Calculated properties

According to r²SCAN+rVV10, a single W adatom on Pd-substituted Ta(110) (Pd in 1/4 of the top layer) (remark: the added element's arrangement is assumed) has a distance to the nearest Ta atom (at its lowest site) of 2.47 Å, a height above the clean surface's outermost atom (at its lowest site) of 1.38 Å, a Bader charge (at its lowest site) of -0.43 e and a magnitude of its Hirshfeld spin moment (at its lowest site) of 0.00 μB.